Within r²SCAN+rVV10, AuCu5Zn2 intermetallic (space group No. 55) is found to have an average DOS within approximately ±0.4 eV of the Fermi level of 0.277 states/eV per atom.
The (10-10) surface of Mn5Ir (space group P-62m) (7.6 Å film) was studied in GGA-PBEsol, where its surface energy equals 3.62 J/m².
Within r2SCAN meta-GGA, a (010)-oriented surface of Ca2AuGe2 (calcium gold germanide) (space group No. 12) (8.9 Å film) is found to have an average DOS within approximately ±0.2 eV of the Fermi level of 0.361 states/eV per atom.
Sc4ZrCu intermetallic (space group No. 123) was studied in GGA-PBEsol, where its average DOS within approximately ±0.4 eV of the Fermi level equals 1.336 states/eV per atom.
A (110)-oriented surface of RuCo2Al3 intermetallic (space group No. 123) (4.1 Å film) was studied in HSE06 hybrid DFT (remark: doubtful: it includes the strain energy of another functional's geometry), where its surface energy equals 1.92 J/m².
The point defect V_{Fe} (q = 0) in CaFeO5Sb (space group No. 15) (32-atom cell, from the pure elements) was studied in r2SCAN meta-GGA, where its formation energy equals 7.79 eV.
Hg substituting for In in In6GaN7 (space group R-3) (1 in 12) was studied in HSE06 hybrid DFT, where its calculated largest gap near EF equals 0.423 eV and its calculated gap between the highest occupied and lowest unoccupied levels equals 0.000 eV.
Hg substituting for Au (7-fold site) in Au2SnBi2 (space group P-1) (1 in 12) was studied in DFT-LDA, where its average DOS within approximately ±0.4 eV of the Fermi level equals 0.450 states/eV per atom.
A neutral Al-on-Ni antisite (next to 8 Al, 1 Ni and 5 Rh) in RhNiAl2 (space group P4/mmm) (24-atom cell) was studied in GGA-PBEsol (remark: doubtful: the average over energy may be far from the value at the Fermi level itself, and can even change the other way), where its average DOS within approximately ±0.4 eV of the Fermi level equals 0.468 states/eV per atom.
A (10-11)-oriented surface of Ti10Sn7 intermetallic (space group No. 162) (8.7 Å film) was studied in r2SCAN meta-GGA, where its average DOS within approximately ±0.2 eV of the Fermi level equals 1.004 states/eV per atom.
The point defect As_{Se} (site 2 of 4) in CdS2Se4Zn5 (space group No. 1) (1 in 8) was studied in DFT-LDA, where its energy of substitution equals 2.00 eV.
Within r2SCAN meta-GGA, a (11-20)-oriented slab of GeHgS (about 9 Å thick, with Pb for the outermost Ge) is found to have an ionization energy of 4.21 eV.
Within HSE06 hybrid DFT, Al substituting for Ga (next to 2 As and 2 Sb) in Ga4AsSb3 (space group P-4m2) (1 in 16) is found to have a calculated largest gap near EF of 0.737 eV and a calculated gap between the highest occupied and lowest unoccupied levels of 0.737 eV. As measured, undoped GaAs0.25Sb0.75 (alloy, F-43m) has a band gap of 0.68 eV (polycrystal, 300 K, optical).
Within PET-MAD-S 1.6 (machine-learned potential), a (100)-oriented surface of WTaAs3 (tungsten tantalum arsenide) (space group No. 12) (22.1 Å film) is found to have a surface energy of 0.75 J/m².
Within r²SCAN+SOC, the point defect V_{Al} (q = 0) in CuAl2Se4 (copper aluminum selenide) (space group No. 111) (28-atom cell) (remark: doubtful: the average over energy may be far from the value at the Fermi level itself, and can even change the other way) is found to have an average DOS within approximately ±0.4 eV of the Fermi level of 0.438 states/eV per atom.
A (010)-oriented surface of CsRbPdSe2 (cesium rubidium palladium selenide) (space group No. 44) (7.6 Å film) was studied in HSE06 hybrid DFT, where its electron affinity equals 2.26 eV.